{"compound": "ordered Mg0.25Zn0.75Se", "space_group": "P-43m", "system": "C incorporated on the Se sublattice, chemically ordered alloy", "method": "DD-RSH-CAM", "emission width at 300 K (electron capture at charge 0) [eV]": 0.46}
{"compound": "Ta_i in amorphous Ni60Nb40", "system": "atom relaxed after insertion at the largest voids, unweighted mean over sites", "method": "RPBE on r2SCAN geometries", "remark": "not checked against measurements; a learned potential made the glass", "solution energy (against bulk Ta) [eV]": 0.59, "solution energy at the easiest hop's saddle (against bulk Ta) [eV]": 2.09}
{"compound": "an extra Sn atom in amorphous NbN", "system": "relaxed from the largest voids, mean over sites", "method": "PBEsol on r2SCAN geometries", "remark": "the same calculation in r2SCAN missed its lab check; a learned potential made the glass; the glass settled further at some sites; single hops understate the barrier to diffusion", "barrier of the easiest single hop [eV]": 2.01}
{"compound": "reaction Al(CH3CH(CH2)CH3)2(EtCp)* → Al(CH3CH(CH2)CH3)(EtCp)* + CH3CH(CH2)CH3* on Al/Ru-terminated RuAl(110)", "method": "r2SCAN+rVV10//rev-vdW-DF2", "remark": "this method puts whole depositions too far uphill; an adsorbate's ring lies on the surface, and has nearly left its metal; the slab's lower magnetic state isn't used", "reaction energy (each species adsorbed separately) [eV]": -0.25}
{"compound": "Cl-terminated m-HfO2(-111) (9.2 Cl nm⁻²)", "system": "ligand transfer Cl* + SiI(CH3)3 → I* + SiCl(CH3)3, which hands I to a top Hf atom (originally bonded to 4 O and 3 Cl), surface area of 1.31 nm² per cell", "method": "rev-vdW-DF2//r2SCAN+rVV10", "remark": "r2SCAN+rVV10 missed its lab check on barriers; a lower path may exist; includes a rearrangement after desorption; includes the strain of a crowded layer", "overall barrier (largest rise from any state to a later one, desorption included) [eV]": 2.00}
{"compound": "isolated Fe adatom on Co(0001) at an A step (square microfacet)", "method": "transition-state theory on RPBE", "remark": "the same calculation in r2SCAN+rVV10 missed its lab check on barriers; only a scale, as the barrier is under 3 kT", "rate per path of hopping on the terrace (250 °C) [s⁻¹]": 1.9e+11, "rate per path of hopping on the terrace (400 °C) [s⁻¹]": 3.3e+11}
{"compound": "clean Ta(110)", "system": "ordered monolayer of the carboxylic acid C19H38O2 (R-COOH → RCOO* + ½ H2, R = octadecyl)", "method": "BEEF-vdW on rev-vdW-DF2 geometries", "remark": "this kind of calculation missed its lab check; at one density or more, a carboxylate has bent over, and binds through its carbon too", "packing density with the lowest energy per molecule (out of 3.72, 4.35 and 5.21) [molecules/nm²]": 3.72}
{"compound": "amorphous Al2O3/amorphous In3GaZn2O8 heterostructure", "system": "O atom (bonded to 1 Ti at 1.74 Å, 1 Al at 1.97 Å and 1 In at 2.44 Å; bonded to the added Ti; 0.7 Å into the amorphous In3GaZn2O8 from the interface) at Ti on In's site with added H (charge +2; 1.9 Å into the amorphous In3GaZn2O8 from the interface) in a stack", "method": "HSE06 ΔSCF", "remark": "atoms' shifts narrowly missed their lab check; one small model of the interface", "core-level O 1s binding-energy shift (relative to the same atom without the defect) [eV]": 0.99}
{"compound": "gallium(III) nitride", "system": "complex formed by Li incorporated on the Ga sublattice and Si incorporated on the Ga sublattice, ground-state configuration in each charge state", "method": "HSE06", "remark": "not checked against measurements", "lowest principal value of the elastic dipole (positive if it expands the crystal) (charge -1, Fermi level at the valence band top) [eV]": -6.9, "middle principal value of the elastic dipole (positive if it expands the crystal) (charge -1, Fermi level at the valence band top) [eV]": -6.5, "highest principal value of the elastic dipole (positive if it expands the crystal) (charge -1, Fermi level at the valence band top) [eV]": -3.9}
{"compound": "aluminium nitride", "system": "complex formed by Ti incorporated on the Al sublattice and a H interstitial, charge +1, spin 1/2, about Cs symmetry, nucleus: Al with 4 N at 1.87 to 1.89 Å, 3.16 Å from the atom with the most spin, mean of 2 alike", "method": "HSE06", "remark": "this charge is never the stable one", "quadrupole coupling eQVzz/h of ²⁷Al [MHz]": -2.25, "field-gradient asymmetry η": 0.20, "net spin on the atom (in its Voronoi cell) [electrons]": 0.004, "net s spin on the atom (in its PAW sphere) [electrons]": 0.001, "net p spin on the atom (in its PAW sphere) [electrons]": 0.002}
{"compound": "gaseous Sn(O)Me", "system": "name: methyloxotin", "method": "G0W0@ωB97X-D3(BJ)//ωB97X-D3(BJ)", "remark": "not checked against measurements", "binding energy of occupied level 7 (counted from the highest, with levels of like energy grouped) [eV]": 14.5, "binding energy of occupied level 8 (counted from the highest, with levels of like energy grouped) [eV]": 14.5, "binding energy of occupied level 9 (counted from the highest, with levels of like energy grouped) [eV]": 14.9, "binding energy of occupied level 10 (counted from the highest, with levels of like energy grouped) [eV]": 22.5, "binding energy of occupied level 11 (counted from the highest, with levels of like energy grouped) [eV]": 26.5, "binding energy of occupied level 12 (counted from the highest, with levels of like energy grouped) [eV]": 28.5}
{"compound": "elemental silicon", "space_group": "Fd-3m", "system": "Cr dopant at an Si lattice site, 1/2⟨110⟩{001} Lomer edge dislocation,, Burgers vector 1/2⟨110⟩, line along ⟨110⟩, glide plane (001), core structure: 5/7 ring, one defect per 15.4 Å of line", "method": "r²SCAN", "remark": "this method missed its lab check; may be much too strong, as the cell's other dislocations add to the shear; the crystal between the cell's cores is strongly sheared", "binding energy to the dislocation (positive if they attract, Fermi level at mid-gap, charge -1 at the core and 0 in the bulk) [eV]": 0.98, "binding energy to the dislocation (positive if they attract, charge 0) [eV]": 0.68, "binding energy to the dislocation (positive if they attract, charge -1) [eV]": 1.36}